Simulation summary

amorphous SiO2 with 4.1 OH per 100 Å² of surface, reaction O-[C3H9Si]* + MoCp2H2 → O-MoH(C5H5)2* + [C3H9Si]H (MoCp2H2 = bis(cyclopentadienyl)dihydridomolybdenum) at a full inhibitor layer of (dimethylamino)trimethylsilane (bound by SiMe3(NMe2) + H* → SiC3H9* + C2H7N; 2.8 per nm²), less one molecule per cell,, 1.45 nm² surface unit cell, gas-phase pressure of 10 Pa by transition-state theory on HSE06-D3(BJ)//r2SCAN+rVV10 (remark: not checked against measurements; from a constrained structure, not a true saddle; one patch of a glass that a learned potential made; the slab has a lower form; with estimated vibrations) -> lg(k/s⁻¹) for the reaction starting from the adsorbed state, 250 °C -20.1